Simulation summary

[PBEsol] Ni12ZnGe3 in Im-3m: density = 9.360 g/cm³, mean distance to the nearest neighbour = 2.488 Å, lattice constant a = 7.050 Å, mean distance from Ge to its 12 nearest neighbours = 2.491 Å, mean distance from Zn to its 12 nearest neighbours = 2.498 Å
[r2SCAN] Mg3Ni2PdGa3 in P-6: density = 6.251 g/cm³, mean distance to the nearest neighbour = 2.581 Å, lattice constant a = 7.179 Å, lattice constant c = 3.011 Å, mean distance from Pd to its 11 nearest neighbours = 2.759 Å, mean distance from Ni to its 11 nearest neighbours = 2.682 Å
[PBEsol] Al5AsTe4 in Immm: density = 5.227 g/cm³, mean distance to the nearest neighbour = 2.777 Å, lattice constant a = 3.975 Å, lattice constant b = 5.675 Å, lattice constant c = 20.28 Å, mean distance from Te to its 6 nearest neighbours = 2.880 Å
[r2SCAN] FrAg2CuTeS in Cm: density = 5.253 g/cm³, mean distance to the nearest neighbour = 2.543 Å, mean distance from Te to its 3 nearest neighbours = 2.589 Å, mean distance from S to its 3 nearest neighbours = 2.336 Å
[r2SCAN] Cu4Mo3WO14 in P1: density = 5.841 g/cm³, mean distance to the nearest neighbour = 1.812 Å, lattice constant a = 6.001 Å, lattice constant b = 7.121 Å, lattice constant c = 7.385 Å, mean distance from Mo to its 4 nearest neighbours = 1.843 Å
[r2SCAN] YbPdPt4 in Cmmm: density = 16.43 g/cm³, mean distance to the nearest neighbour = 2.721 Å, lattice constant a = 5.315 Å, lattice constant b = 9.168 Å, lattice constant c = 4.397 Å, mean distance from Pt to its 6 nearest neighbours = 2.670 Å
[HSE06] KNa2YBr5Cl in P1: density = 3.055 g/cm³, mean distance to the nearest neighbour = 2.818 Å, lattice constant a = 7.453 Å, lattice constant b = 7.490 Å, lattice constant c = 8.016 Å, mean distance from Cl to its 4 nearest neighbours = 2.889 Å
[r2SCAN] Bi4Al3GaO12 in P2: density = 7.245 g/cm³, mean distance to the nearest neighbour = 1.867 Å, lattice constant a = 5.079 Å, lattice constant b = 9.916 Å, lattice constant c = 5.364 Å, β of the conventional cell = 90.30 °
[HSE06] Ag4Si2SeSTe4 in Cm: density = 5.515 g/cm³, mean distance to the nearest neighbour = 2.468 Å, lattice constant a = 7.489 Å, lattice constant b = 13.22 Å, lattice constant c = 6.747 Å, β of the conventional cell = 91.14 °
[r2SCAN] Ti2TaSiGe5 in C2: density = 7.934 g/cm³, mean distance to the nearest neighbour = 2.637 Å, lattice constant a = 4.897 Å, lattice constant b = 8.460 Å, lattice constant c = 6.749 Å, β of the conventional cell = 90.04 °
[r2SCAN] Rh6CoCuGa8 in I4/mmm: density = 10.10 g/cm³, mean distance to the nearest neighbour = 2.568 Å, lattice constant a = 4.220 Å, lattice constant c = 23.95 Å, mean distance from Co to its 8 nearest neighbours = 2.539 Å, mean distance from Cu to its 8 nearest neighbours = 2.539 Å
[r2SCAN] HfZr3O8 in I-42m: density = 7.157 g/cm³, mean distance to the nearest neighbour = 2.064 Å, lattice constant a = 5.081 Å, lattice constant c = 10.43 Å, mean distance from Hf to its 4 nearest neighbours = 2.048 Å, mean distance from Zr to its 4 nearest neighbours = 2.078 Å
[PBEsol] Zn4TeSSe2 in Pm: density = 5.248 g/cm³, mean distance to the nearest neighbour = 2.403 Å, lattice constant a = 6.581 Å, lattice constant b = 4.010 Å, lattice constant c = 6.943 Å, β of the conventional cell = 90.00 °
[PBEsol] CoNi5Ga2 in I4/mmm: density = 9.278 g/cm³, mean distance to the nearest neighbour = 2.493 Å, lattice constant a = 4.986 Å, lattice constant c = 7.083 Å, mean distance from Co to its 12 nearest neighbours = 2.497 Å, mean distance from Ni to its 12 nearest neighbours = 2.497 Å
[r2SCAN] Y2Sc2BiTe3 in Cmmm: density = 6.350 g/cm³, mean distance to the nearest neighbour = 3.029 Å, lattice constant a = 8.591 Å, lattice constant b = 12.20 Å, lattice constant c = 4.291 Å, mean distance from Sc to its 6 nearest neighbours = 3.040 Å
[r2SCAN] Ti2V2Si3 in C2/m: density = 4.692 g/cm³, mean distance to the nearest neighbour = 2.474 Å, lattice constant a = 9.425 Å, lattice constant b = 3.467 Å, lattice constant c = 6.592 Å, β of the conventional cell = 112.1 °
[r2SCAN] Ti3NbMo5 in Imm2: density = 8.192 g/cm³, mean distance to the nearest neighbour = 2.697 Å, lattice constant a = 3.172 Å, lattice constant b = 9.603 Å, lattice constant c = 9.532 Å, mean distance from Nb to its 14 nearest neighbours = 2.969 Å
[r2SCAN] PtRhNiAl3 in I4/mmm: density = 9.240 g/cm³, mean distance to the nearest neighbour = 2.548 Å, lattice constant a = 4.097 Å, lattice constant c = 18.74 Å, mean distance from Rh to its 14 nearest neighbours = 2.775 Å, mean distance from Pt to its 14 nearest neighbours = 2.778 Å
[HSE06] Cd3Zn2Se3S2 in Cm: density = 5.097 g/cm³, mean distance to the nearest neighbour = 2.474 Å, lattice constant a = 21.66 Å, lattice constant b = 4.122 Å, lattice constant c = 5.820 Å, β of the conventional cell = 105.4 °
[HSE06] CsRbAg6Te3S in Cm: density = 4.673 g/cm³, mean distance to the nearest neighbour = 2.752 Å, lattice constant a = 17.63 Å, lattice constant b = 6.089 Å, lattice constant c = 10.59 Å, β of the conventional cell = 126.8 °
[r2SCAN] Hf2Zr10AlGaSb4 in Imm2: density = 7.770 g/cm³, mean distance to the nearest neighbour = 2.863 Å, lattice constant a = 7.914 Å, lattice constant b = 13.17 Å, lattice constant c = 7.597 Å, mean distance from Ga to its 6 nearest neighbours = 2.695 Å
[r2SCAN] Tl2InN3O6 in C2: density = 5.669 g/cm³, mean distance to the nearest neighbour = 1.646 Å, lattice constant a = 9.670 Å, lattice constant b = 5.523 Å, lattice constant c = 7.258 Å, β of the conventional cell = 91.03 °
[r2SCAN] TaV2Ir3Rh3Co3 in P-1: density = 14.27 g/cm³, mean distance to the nearest neighbour = 2.594 Å, lattice constant a = 5.253 Å, lattice constant b = 5.265 Å, lattice constant c = 6.468 Å, mean distance from V to its 12 nearest neighbours = 2.633 Å
[HSE06] BaSr3N2FBr in P2/m: density = 4.782 g/cm³, mean distance to the nearest neighbour = 2.735 Å, lattice constant a = 6.779 Å, lattice constant b = 3.908 Å, lattice constant c = 14.00 Å, β of the conventional cell = 99.35 °